{"formula": "La₂Rh₄Bi₃", "sg": "Cmce, no. 64", "xc": "DFT (r2SCAN)", "imaginary part of the interband dielectric function at 3 eV": 14, "imaginary part of the interband dielectric function at 5 eV": 10}
{"formula": "Sc3Pt3CuGe2", "sg": "P-62m", "xc": "DFT (r2SCAN)", "imaginary part of the interband dielectric function at 0.5 eV": 30, "imaginary part of the interband dielectric function at 0.75 eV": 34, "imaginary part of the interband dielectric function at 1 eV": 37, "imaginary part of the interband dielectric function at 1.25 eV": 22, "imaginary part of the interband dielectric function at 1.5 eV": 18, "imaginary part of the interband dielectric function at 2 eV": 13}
{"formula": "VWFe₂", "sg": "P4/mmm, no. 123", "xc": "DFT (r2SCAN)", "imaginary part of the interband dielectric function at 3 eV": 21, "imaginary part of the interband dielectric function at 5 eV": 11}
{"formula": "LaCu₂InSn", "sg": "P4/nmm, no. 129", "xc": "DFT (r2SCAN)", "imaginary part of the interband dielectric function at 0.5 eV": 55, "imaginary part of the interband dielectric function at 0.75 eV": 29, "imaginary part of the interband dielectric function at 1 eV": 21, "imaginary part of the interband dielectric function at 1.25 eV": 15, "imaginary part of the interband dielectric function at 1.5 eV": 13, "imaginary part of the interband dielectric function at 2 eV": 15}
{"formula": "Ca₂Pd₂Pt₆P", "sg": "Amm2, no. 38", "xc": "DFT (r2SCAN)", "imaginary part of the interband dielectric function at 0.5 eV": 87, "imaginary part of the interband dielectric function at 0.75 eV": 52, "imaginary part of the interband dielectric function at 1 eV": 38, "imaginary part of the interband dielectric function at 1.25 eV": 34, "imaginary part of the interband dielectric function at 1.5 eV": 32, "imaginary part of the interband dielectric function at 2 eV": 22}
{"formula": "MgIrCuIn", "sg": "F-43m, no. 216", "xc": "DFT (r2SCAN)", "imaginary part of the interband dielectric function at 0.5 eV": 29, "imaginary part of the interband dielectric function at 0.75 eV": 57, "imaginary part of the interband dielectric function at 1 eV": 29, "imaginary part of the interband dielectric function at 1.25 eV": 12, "imaginary part of the interband dielectric function at 1.5 eV": 8.8, "imaginary part of the interband dielectric function at 2 eV": 9.0}
{"formula": "Ag7Au4Sb", "sg": "C2/m", "xc": "DFT (r2SCAN)", "imaginary part of the interband dielectric function at 3 eV": 5.8, "imaginary part of the interband dielectric function at 5 eV": 4.4}
{"formula": "Ba₂Sr₃Si₇", "sg": "P-62m, no. 189", "xc": "DFT (r2SCAN)", "imaginary part of the interband dielectric function at 3 eV": 19, "imaginary part of the interband dielectric function at 5 eV": 8.0}